DFT results

Al3Ga3P2Sb4 (space group P3m1) by DFT (LDA) => ΔHf -0.1 eV per atom
CrHf2Mn3 (space group R-3m) by r2SCAN+rVV10 (remark: doubtful: it includes the strain energy of another functional's geometry) => ΔHf -0.2 eV per atom
Au3Pd5Pt4 (space group Cm) by DFT-PBEsol => ΔHf 0.0 eV per atom
CaS3Sn2 (space group I4/mmm) by DFT-r2SCAN => ΔHf -1.1 eV per atom
O5Sb2Zr (space group Cmc2_1) by DFT-PBEsol => ΔHf -2.1 eV per atom
Ag3CuTi2 (space group P-6m2) by SCAN (remark: doubtful: it includes the strain energy of another functional's geometry) => ΔHf 0.0 eV per atom
CoGeTi2 (space group F-43m) by DFT-PBEsol => ΔHf -0.3 eV per atom
Na3Ag3As2 (space group R-3m) by DFT-PBEsol => ΔHf -0.3 eV per atom